When an O atom (neighbours Ga at 1.83 Å (which has 4 O), Zn at 1.90 Å (3 O), In at 2.08 Å (6 O); 2.93 Å from the defect) at an O vacancy (charge 0; the missing O was bonded to 2 Ga and 2 Zn; nearest metals Ga at 1.5 Å, Ga at 1.6 Å, Zn at 2.5 Å, Zn at 3.3 Å and Zn at 3.6 Å) in InGaZnO4 in a low-density amorphous state at 5.24 g/cm³ is calculated with r2SCAN (remark: such values missed their lab check; a learned potential made the glass), the ¹⁷O quadrupolar coupling constant C_Q is 4.06 MHz and the EFG asymmetry parameter η is 0.55.